DFT results

Task: estimate the r2SCAN result for BaMn₂Sn₂ in I4/mmm, #139.
Answer: resistivity–mean free path product along the worst axis 262 ×10⁻¹⁶ Ω m²

Q: What does r2SCAN give for LaYAg₄ in Cmmm, #65?
A: The resistivity–mean free path product along the worst axis is 20.5 ×10⁻¹⁶ Ω m².

Task: estimate the r2SCAN result for Ca2Zn2In in C2/m.
Answer: resistivity–mean free path product along the worst axis 27.0 ×10⁻¹⁶ Ω m²

Q: What does r2SCAN give for Sc₈Fe₂Au in C2/m, #12?
A: The resistivity–mean free path product along the worst axis is 59.2 ×10⁻¹⁶ Ω m².

Task: estimate the r2SCAN result for Y3PtSn3 in C2/m.
Answer: resistivity–mean free path product along the worst axis 44.3 ×10⁻¹⁶ Ω m²

Q: What does r2SCAN give for CaNiGa₂ in Cmcm, #63?
A: The resistivity–mean free path product along the worst axis is 18.7 ×10⁻¹⁶ Ω m².

Task: estimate the r2SCAN result for Au₆AlBi in P4/mmm, #123.
Answer: resistivity–mean free path product along the worst axis 17.4 ×10⁻¹⁶ Ω m²

Q: What does r2SCAN give for Ti4Au2CN in P-3m1?
A: The resistivity–mean free path product along the worst axis is 21.3 ×10⁻¹⁶ Ω m².